Calculated properties

We ran rev-vdW-DF2 on monoclinic Cs₃Rb₃Au₄I₂ (C2/m) (remark: doubtful) and found that its hole conductivity effective mass (directional harmonic mean) is 1.694 mₑ.
When Li4TeSeS4 (C2/m) is calculated with WC, the hole conductivity effective mass (directional harmonic mean) is 0.853 mₑ.